DFT results

Formula	Space group	Functional	Result
K3LiIrO4 (potassium lithium iridium oxide)	C2/c, No. 15	Boltzmann equation in r2SCAN	off-diagonal share of the lattice thermal conductivity at room temperature from r2SCAN Boltzmann transport 20.23 %; r2SCAN BTE mode-averaged phonon linewidth normalized by frequency at room temperature 4.39 %
CuV2O6 (copper vanadium oxide)	P-1, No. 2	HSE06, on the structure from r2SCAN, of the electrons alone, at long wavelengths	birefringence 0.151; n 2.118
ZnInGeAs3	Cm	DFT-r2SCAN	crystal density 5.40 g/cm3; formation energy with respect to competing phases 26 meV/atom; atomization energy per atom 2.98 eV per atom; electronic density of states at the Fermi level N(E_F) 0.00 per eV per atom
ScInTe3 (scandium indium telluride)	R3m, No. 160	DFT-r2SCAN	crystal density 5.29 g/cm3; formation energy with respect to competing phases 11 meV/atom; atomization energy per atom 3.59 eV per atom
Sb2TeSe2	Pnma, No. 62	r2SCAN+rVV10	modulus of rigidity (G) 14 GPa; Young's modulus E 36 GPa
ThHfN2 (thorium hafnium nitride)	R-3m, No. 166	Ziman's formula (on r2SCAN's electron-phonon coupling, with PBEsol's spin-orbit correction)	d ln ρ_e-ph/dT at room temperature (r2SCAN, SOC-corrected where applicable) 0.443 % per K
Gd-Co-Ga compound Gd4Co3Ga16	P4/mmm, No. 123	DFT-r2SCAN	formation enthalpy -0.50 eV per atom
Ta-Mn compound TaMn3	P3m1, No. 156	DFT-r2SCAN	maximum local magnetic moment 3.74 μ_B; magnetisation μ_0M 0.00 T; Fermi-level spin polarization magnitude 0.00 %